{"formula": "HfN2Zr", "sg": "#123", "case": "(1 1 0)-oriented surface, 6.8 Å slab", "xc": "LDA", "remark": "doubtful: it includes the strain energy of another functional's geometry", "surface energy [J/m²]": 1.94}
{"formula": "alpha-GeSe", "case": "two-dimensional structure, 3L", "xc": "rVV10", "hole mass (harmonic mean over directions) [m_e]": 0.302}
{"formula": "S3Se3TiZr2", "sg": "#146", "case": "two-dimensional structure, 1-layer", "xc": "PBE+D3(BJ)", "mean distance to the nearest neighbour [Å]": 2.513, "height between the outermost atoms [Å]": 3.021, "lattice constant a [Å]": 6.270}
{"formula": "GaN3Sc2", "sg": "#164", "case": "(10-10)-oriented surface, 10.9 Å slab", "xc": "PET-OMAD-S (machine-learned potential)", "surface energy [J/m²]": 2.81}
{"formula": "CHfN2Ti2", "sg": "#139", "case": "(1 1 0)-oriented surface, 6.6 Å slab", "xc": "RPBE", "density of states within about 0.2 eV of the Fermi level [states/eV per atom]": 0.280}
{"formula": "Ta2Nb4C3", "sg": "Cm", "xc": "RPBE", "density of states within about 0.4 eV of the Fermi level [states/eV per atom]": 0.419}
{"formula": "AlBa2Sb", "sg": "#38", "case": "(0 1 0)-oriented surface, 10.5 Å slab", "xc": "PBE", "work function [eV]": 2.83}
{"formula": "CN4Ti4V", "sg": "#71", "xc": "PBEsol", "density of states within about 0.2 eV of the Fermi level [states/eV per atom]": 0.451}